Computed values

Calculations on ZnAl2SiO6 (space group #146) with MACE-MPA-0 (machine-learned potential) yield a formation enthalpy of -2.7 eV/atom.
Calculations on IrRhZnGa (space group F-43m) with optB86b-vdW yield a formation enthalpy of -0.5 eV/atom.
With rVV10, we obtain for Ti2SnS5Se (space group #156) a formation enthalpy of -1.0 eV/atom.
Calculations on LiHg2TlSe3S (space group #8) with PET-MAD-S 1.6 (machine-learned potential) yield a formation enthalpy of -0.5 eV/atom.
With HSE, we obtain for SbAlPAs (space group R3m) a formation enthalpy of -0.1 eV/atom.
Calculations on ordered PdSe1.75S0.25 (space group #156) with LDA (remark: doubtful: it includes the strain energy of another functional's geometry) yield a formation enthalpy of -0.3 eV/atom.
Calculations on SrAg5 (space group F-43m) with SCAN (remark: doubtful: it includes the strain energy of another functional's geometry) yield a formation enthalpy of -0.2 eV/atom.
Calculations on TaP2 (space group P6/mmm) with r²SCAN yield a formation enthalpy of 0.4 eV/atom.